OsYI (space group P-3m1, trigonal)
functional: r2SCAN+rVV10
net magnetic moment μ: 0.00 μ_B/atom